We ran transition-state theory on HSE06-D3(BJ)//r2SCAN+rVV10 with a CCSD(T) cluster correction on the reaction O-MoCl4* + MeOH → O-MoCl3(OMe)* + HCl (co-reactant's ligand exchange; following O-H* + MoCl5 → O-MoCl4* + HCl; the grafted Mo is bonded to one O of the surface) on OH-terminated α-cristobalite SiO₂(101), 4.9 single SiOH/nm² (1.63 nm² surface cell) (remark: r2SCAN+rVV10 missed its lab check on barriers; the products lie above the transition state; the saddle may be that of another motion) and found that its log10 of the rate constant of crossing the barrier in s⁻¹ (from the adsorbed state, 400 °C) is 6.8.
We ran transition-state theory on HSE06-D3(BJ)//r2SCAN+rVV10 on the reaction Ge2H6(g) + H* → GeH3* + GeH4(g) (exchange with a surface group; the molecule's Ge atom gives one of its own H atoms to the leaving group, and takes the surface's) at a surface Si atom on hydrogen-passivated silicon (001) 2×1 surface at −1.5% strain parallel to the surface (2.29 nm² surface cell) (remark: not checked against measurements) and found that its log10 of the rate constant of crossing the barrier in s⁻¹ (from the adsorbed state, 800 °C) is 4.9 and its log10 of the rate constant of crossing the barrier in s⁻¹ (from the adsorbed state, 1000 °C) is 6.3.
When the reaction BH* → B* + H* (decomposition of an adsorbed fragment; the group's H moves to a surface Si atom that is two bonds from its site) bridging the two atoms of one dimer (Si and Si) on otherwise bare Si₀.₅Ge₀.₅(001)-2×1 surface, biaxially strained by −2.0% to match the in-plane lattice of Si (2.36 nm² surface cell) is calculated with transition-state theory on HSE06-D3(BJ)//r2SCAN+rVV10 (remark: r2SCAN+rVV10 missed its lab check on barriers; one random arrangement of the alloy), the log10 of the rate constant of crossing the barrier in s⁻¹ (400 °C) is 0.2, the log10 of the rate constant of crossing the barrier in s⁻¹ (600 °C) is 3.1, the log10 of the rate constant of crossing the barrier in s⁻¹ (800 °C) is 4.9 and the log10 of the rate constant of crossing the barrier in s⁻¹ (1000 °C) is 6.2.